When a N-on-Al antisite in AlN (charge -2, spin 1, about Cs symmetry, nucleus: Al with 4 N at 1.88 to 1.89 Å, 4.47 Å from the atom with the most spin, mean of 2 alike) is calculated with r2SCAN on HSE06 geometries, the quadrupole coupling eQVzz/h of ²⁷Al is -0.82 MHz and the net spin on the atom (in its Voronoi cell) is 0.002 electrons.
We ran DFT-HSE06 on a C-for-Al substitution neighboring H at an interstitial site in α-Al2O3 (charge +1, spin 1/2, about C1 symmetry, nucleus: Al with 6 O at 1.76 to 2.17 Å, 3.14 Å from the atom with the most spin) (remark: this charge is never the stable one) and found that its quadrupole coupling eQVzz/h of ²⁷Al is 8.01 MHz, its field-gradient asymmetry η is 0.89, its net spin on the atom (in its Voronoi cell) is 0.007 electrons, its net s spin on the atom (in its PAW sphere) is 0.002 electrons, its net p spin on the atom (in its PAW sphere) is 0.002 electrons and its net d spin on the atom (in its PAW sphere) is 0.001 electrons.